First-principles data

Pb$_5$Si$_3$ (space group #38) by N12 → electronic DOS in a window of about ±0.4 eV centered on the Fermi energy 0.442 states/eV per atom